According to r²SCAN shifted to the HSE06 gap, PuCuSbH [P3m1, trigonal] has a calculated absorption onset energy minus bandgap of 0.51 eV, a direct-transition absorption onset at α = 10 × 10⁴ cm⁻¹ of 1.08 eV, an α at 589 nm (direct transitions only) of 34 per μm and a limiting efficiency of a 0.5-micrometre-thick solar cell based on the direct absorption spectrum of 10.4 %.
According to r²SCAN shifted to the HSE06 gap, Cu2SiSe2S [Cmc21, orthorhombic] has a calculated absorption onset energy minus bandgap of 0.26 eV, a direct-transition absorption onset at α = 10 × 10⁴ cm⁻¹ of 2.60 eV, an α at 589 nm (direct transitions only) of 0.22 per μm and a limiting efficiency of a 0.5-micrometre-thick solar cell based on the direct absorption spectrum of 16.8 %.
According to r²SCAN+rVV10 shifted to the HSE06 gap, titanium sulfide (TiS2) [P63mc, hexagonal] has a calculated absorption onset energy minus bandgap of 0.42 eV, a direct-transition absorption onset at α = 10 × 10⁴ cm⁻¹ of 1.24 eV, an α at 589 nm (direct transitions only) of 25 per μm and a limiting efficiency of a 0.5-micrometre-thick solar cell based on the direct absorption spectrum of 17.1 %.
According to r²SCAN+rVV10 shifted to the HSE06 gap, Ac2MgN2Br2 [I4/mmm, tetragonal] has a calculated absorption onset energy minus bandgap of 1.54 eV, a direct-transition absorption onset at α = 10 × 10⁴ cm⁻¹ of 3.82 eV, an α at 589 nm (direct transitions only) of 0.00 per μm and a limiting efficiency of a 0.5-micrometre-thick solar cell based on the direct absorption spectrum of 2.7 %.